First-principles data

| Formula | System | Theory | Remark | ⁸⁹Y Fermi contact coupling a_iso [MHz] | Y-89 axial HFCC b (A∥ = a_iso + 2b) [MHz] |
|---|---|---|---|---|---|
| cubic Y2O3 | defect pair of the O vacancy and the O vacancy, charge -1, spin 1/2, about C2 symmetry, nucleus: Y with 5 O at 2.23 to 2.33 Å, 3.56 Å from the atom with the most spin, mean of 2 alike | HSE06 | hardly checked against measurements for such a metal; the orbital term is left out, and may be large; the isotropic part lacks core polarization | 5.39 | 0.64 |
| β-Si3N4 | Y replacing Si, charge 0, spin 1/2, about Cs symmetry, nucleus: Y with 5 N at 2.08 to 2.84 Å, part of the defect, 2.17 Å from the atom with the most spin | r²SCAN on HSE06 geometries | the isotropic part lacks core polarization | 6.32 | -2.23 |
| low quartz (SiO2) | Y replacing Si, charge 0, spin 1/2, about C1 symmetry, nucleus: Y with 6 O at 2.02 to 2.88 Å, part of the defect, 2.59 Å from the atom with the most spin | PBEsol on HSE06 geometries | the isotropic part lacks core polarization | 4.09 | -0.01 |